Computed values

With r²SCAN+rVV10 with HSE06 band edges, we obtain for a film of cubic tantalum carbide (100) on cubic zinc sulfide (110) (remark: this method failed a lab check: a barrier's change between two metals on one substrate) an electron barrier of 1.41 eV and a hole barrier of 1.99 eV. With a dielectric-dependent hybrid+SOC, we obtain for β-In0.25Ga1.75O3/β-AlIn0.5Ga0.5O3 on β-Ga2O3(−201) an electron barrier from the first layer into the second of 0.329 eV, a calculated first layer's gap of 4.871 eV and a calculated second layer's gap of 5.128 eV. Calculations on trigonal platinum diselenide (0001)/silica (101) [P4_12_12] with r²SCAN+rVV10 (remark: this method failed a lab check: work of separation) yield a work of separation of 0.77 J/m². With r²SCAN+rVV10, we obtain for C-type lutetium oxide (110)/α-Ta (110) (remark: this method missed its lab check) a static permittivity of the film's bulk crystal along the normal of 11.8 and an electronic permittivity of the film's bulk crystal along the normal of 3.94. With r²SCAN+rVV10 with HSE06 band edges, we obtain for Pm-3n Nb3Sn(110) on Fdd2 Au2O3(010) (remark: this method failed a lab check: a barrier's change between two metals on one substrate) an electron barrier of 1.41 eV and a hole barrier of 1.09 eV. With r²SCAN+rVV10, we obtain for cubic LaPt2 (110)/cubic magnesium ditelluride (110) a shortest distance across of 2.61 Å and an interface dipole of -1.31 eV. With r²SCAN+rVV10 with HSE06 band edges, we obtain for the trigonal beryllium fluoride (10-11)/monoclinic lanthanum oxyorthosilicate (010) interface a valence offset (film less substrate) of -5.24 eV and a conduction offset (film less substrate) of -0.42 eV. Calculations on ZnSe/Cd0.25Mg0.75S on ZnSe(001) with HSE06+SOC yield an electron barrier from the first layer into the second of 0.103 eV, a hole barrier from the first layer into the second of 1.277 eV, a calculated first layer's gap of 2.323 eV and a calculated second layer's gap of 3.704 eV.